First-principles data

formula	symmetry	functional	elastic Debye temperature θD [K]
CdMgRb2As2	P-4m2	PBEsol	208.9